formula  symmetry  case  method  result
ScCu2Si2  I4/mmm  Cu 2p3/2 core level  HSE06 hybrid DFT  binding energy EB (EF = 0) 931.44 eV
CoRu  Pmma  Ru 3d core level, reference: ruthenium, in space group 194  r2SCAN meta-GGA  binding energy EB (EF = 0) 279.83 eV; core-level shift (CLS) -0.17 eV; initial-state contribution to the core-level shift -0.10 eV; final-state contribution to the core-level shift -0.07 eV
Ti2S  Pnnm  Ti 2p core level, reference: titanium, in space group 194  r2SCAN meta-GGA  binding energy EB (EF = 0) 453.70 eV; core-level shift (CLS) -0.10 eV; initial-state contribution to the core-level shift -0.11 eV; final-state contribution to the core-level shift 0.01 eV
CsCl-type PdAl  -  Al 2p core level, reference: aluminium, in space group 225  r2SCAN meta-GGA  binding energy EB (EF = 0) 73.20 eV; core-level shift (CLS) 0.50 eV; initial-state contribution to the core-level shift 0.18 eV; final-state contribution to the core-level shift 0.32 eV
tetragonal Nb5Ge3  -  Ge 3d core level, reference: germanium, in space group 227  r2SCAN meta-GGA  binding energy EB (EF = 0) 28.75 eV; core-level shift (CLS) -0.61 eV; initial-state contribution to the core-level shift -0.38 eV; final-state contribution to the core-level shift -0.23 eV
Ti3AlN  Pm-3m  Al 2p core level, reference: aluminium, in space group 225  r2SCAN meta-GGA  binding energy EB (EF = 0) 72.10 eV; core-level shift (CLS) -0.60 eV; initial-state contribution to the core-level shift -0.84 eV; final-state contribution to the core-level shift 0.24 eV
La2BiO2  I4/mmm  Bi 4f core level, reference: bismuth, in space group 166  r2SCAN meta-GGA  binding energy EB (EF = 0) 155.73 eV; core-level shift (CLS) -1.27 eV; initial-state contribution to the core-level shift -0.83 eV; final-state contribution to the core-level shift -0.44 eV
Y4C5  Pbam  C 1s core level, reference: graphite, in space group 194  r2SCAN meta-GGA  binding energy EB (EF = 0) 282.29 eV; core-level shift (CLS) -2.11 eV; initial-state contribution to the core-level shift -0.82 eV; final-state contribution to the core-level shift -1.29 eV
tau-MnAl  -  Al 2p3/2 core level  HSE06 hybrid DFT  binding energy EB (EF = 0) 72.26 eV
NiPtSi2  P2_1/m  Si 2p core level, reference: silicon, in space group 227  r2SCAN meta-GGA  binding energy EB (EF = 0) 99.70 eV; core-level shift (CLS) 0.91 eV; initial-state contribution to the core-level shift 1.28 eV; final-state contribution to the core-level shift -0.37 eV
L10 FePd  P4/mmm  Pd 3d core level, reference: palladium, in space group 225  r2SCAN meta-GGA  binding energy EB (EF = 0) 336.40 eV; core-level shift (CLS) 1.32 eV; initial-state contribution to the core-level shift 0.86 eV; final-state contribution to the core-level shift 0.46 eV
Ir2P  Fm-3m  Ir 4f core level, reference: iridium, in space group 225  r2SCAN meta-GGA  binding energy EB (EF = 0) 60.42 eV; core-level shift (CLS) -0.38 eV; initial-state contribution to the core-level shift -0.79 eV; final-state contribution to the core-level shift 0.41 eV
YAuSi  P6_3/mmc  Y 3d5/2 core level  HSE06 hybrid DFT  binding energy EB (EF = 0) 155.58 eV
La3Au7Ge4  C2/m  Au 4f core level, reference: gold, in space group 225  r2SCAN meta-GGA  binding energy EB (EF = 0) 84.46 eV; core-level shift (CLS) 0.46 eV; initial-state contribution to the core-level shift 0.48 eV; final-state contribution to the core-level shift -0.02 eV
Sc2HfIr3  P4/mmm  Sc 2p core level, reference: scandium, in space group 194  r2SCAN meta-GGA  binding energy EB (EF = 0) 398.89 eV; core-level shift (CLS) 0.59 eV; initial-state contribution to the core-level shift -0.06 eV; final-state contribution to the core-level shift 0.65 eV
MgNi2Bi4  Cmcm  Mg 2p core level, reference: magnesium, in space group 194  r2SCAN meta-GGA  binding energy EB (EF = 0) 49.75 eV; core-level shift (CLS) 0.25 eV; initial-state contribution to the core-level shift 0.02 eV; final-state contribution to the core-level shift 0.23 eV
Y2Pt2Sn  C2/c  Sn 3d core level, reference: white tin, in space group 141  r2SCAN meta-GGA  binding energy EB (EF = 0) 484.79 eV; core-level shift (CLS) -0.11 eV; initial-state contribution to the core-level shift -0.28 eV; final-state contribution to the core-level shift 0.17 eV
L12 Pt3In  Pm-3m  In 3d core level, reference: indium, in space group 139  r2SCAN meta-GGA  binding energy EB (EF = 0) 443.62 eV; core-level shift (CLS) -0.28 eV; initial-state contribution to the core-level shift -0.57 eV; final-state contribution to the core-level shift 0.29 eV
WAl2  P6422  W 4f7/2 core level  HSE06 hybrid DFT  binding energy EB (EF = 0) 30.10 eV
Ba6SbSe4  Cmcm  Se 3d core level, reference: 2H-NbSe2, in space group 194  r2SCAN meta-GGA  binding energy EB (EF = 0) 54.35 eV; core-level shift (CLS) 1.25 eV; initial-state contribution to the core-level shift 0.62 eV; final-state contribution to the core-level shift 0.63 eV
Ca6Al7O16  I-43d  Ca 2p3/2 core level  HSE06 hybrid DFT  binding energy EB (EF = 0) 345.73 eV
L12 TaRh3  Pm-3m  Rh 3d core level, reference: rhodium, in space group 225  r2SCAN meta-GGA  binding energy EB (EF = 0) 307.20 eV; core-level shift (CLS) 0.00 eV; initial-state contribution to the core-level shift -0.20 eV; final-state contribution to the core-level shift 0.20 eV
B2 ScAg  Pm-3m  Ag 3d core level, reference: silver, in space group 225  r2SCAN meta-GGA  binding energy EB (EF = 0) 368.71 eV; core-level shift (CLS) 0.41 eV; initial-state contribution to the core-level shift 0.73 eV; final-state contribution to the core-level shift -0.32 eV
MgCo  Fd-3m  Co 2p core level, reference: CoTe2, in space group 164  r2SCAN meta-GGA  binding energy EB (EF = 0) 778.08 eV; core-level shift (CLS) 0.02 eV; initial-state contribution to the core-level shift 0.80 eV; final-state contribution to the core-level shift -0.78 eV